DFT results

## LaPtGeSi (Cmcm)
r2SCAN results
DOS at EF with SOC: 0.32 per eV per atom

## CaRh4Sn6 intermetallic (I-42m, No. 121)
r2SCAN results
DOS at EF with SOC: 0.26 per eV per atom

## strontium tin germanide Sr6Sn2Ge (P-62m, No. 189)
r2SCAN results
DOS at EF with SOC: 0.015 per eV per atom

## Th3Ni3Sn4 intermetallic (I-43d, No. 220)
r2SCAN results
DOS at EF with SOC: 1.04 per eV per atom

## La3YPt8 intermetallic (R3m, No. 160)
r2SCAN results
DOS at EF with SOC: 0.31 per eV per atom
cohesive energy including spin-orbit coupling: 5.87 eV atom⁻¹

## lead cadmium osmium oxide Pb2CdOsO6 (P21/c, No. 14)
r2SCAN results
DOS at EF with SOC: 0.19 per eV per atom

## Ce2Rh2Tl intermetallic (P4/mbm, No. 127)
r2SCAN results
DOS at EF with SOC: 1.38 per eV per atom

## BiI3-type AmI3
r2SCAN+rVV10 results
DOS at EF with SOC: 1.22 per eV per atom